crystal & symmetry & functional & result \\
\hline
MgCd2S2Te & Imm2, No. 44 & PBEsol & elastic Debye temperature 209.0 K \\
In3NP2 & Imm2, No. 44 & PBEsol & elastic Debye temperature 306.6 K \\
HfInNaF6 & P312, No. 149 & PBEsol & elastic Debye temperature 168.8 K \\
In2MgSiO6 & R-3, No. 148 & PBEsol & elastic Debye temperature 592.2 K \\
PdLuAs & Pnma, No. 62 & PET-OMat-S (machine-learned potential) & elastic Debye temperature 272.9 K \\
FeSeS & Pmn21, No. 31 & PBEsol & elastic Debye temperature 579.0 K; hole mass (harmonic mean over directions) 0.736 m_e \\
TlScGeCl6 & P312, No. 149 & PBEsol & elastic Debye temperature 146.1 K \\
Pb3HgSe3Te & R3m, No. 160 & PBEsol & elastic Debye temperature 120.9 K \\
AlInSc2N4 & Cmmm, No. 65 & LDA & elastic Debye temperature 783.0 K \\
BiAgLi2S4 & I-42m, No. 121 & PBEsol & elastic Debye temperature 192.8 K \\
Al2GaIn2As5 & R3m, No. 160 & PBEsol & elastic Debye temperature 299.0 K \\
Ca2ZnAl6 & C2/m & PBEsol & elastic Debye temperature 430.2 K \\
BaAg2Al & R-3m & HSE06 & elastic Debye temperature 197.0 K \\
AlGaInSb3 & C2221, No. 20 & PET-OMAD-S+D3(BJ) (machine-learned potential) & elastic Debye temperature 226.4 K \\
InIr2Ge & P4/mmm, No. 123 & HSE06 & elastic Debye temperature 242.1 K \\
La3SbAs2 & Immm, No. 71 & PBEsol & elastic Debye temperature 258.9 K \\
AlCu2W & P4mm, No. 99 & PBEsol & elastic Debye temperature 375.7 K \\
Na3Cs3P2 & R-3m, No. 166 & PBEsol & elastic Debye temperature 123.2 K \\
TaRuNiAl & P4mm & PBEsol & elastic Debye temperature 345.1 K \\
BiMoAs & C2/m, No. 12 & PBEsol & elastic Debye temperature 188.5 K \\
CdMgLi2Sb2 & P-4m2, No. 115 & PBEsol & elastic Debye temperature 270.1 K \\
MgCaSe2 & R3m, No. 160 & PBEsol & elastic Debye temperature 330.0 K \\
TaLi3S3Te & R3m, No. 160 & PBEsol & elastic Debye temperature 150.9 K \\
ZrSrP2O8 & P-3, No. 147 & PBEsol & elastic Debye temperature 459.7 K \\